Calculated properties

- As at the Σ11 (332)[1-10] STGB in bcc Mo, most stable interstitial site, solute coverage of 1 atom per 0.93 nm²: r2SCAN (remark: this method missed its lab check) solute segregation energy, referenced to a substitutional site in bulk Mo (negative values favour segregation) -0.38 eV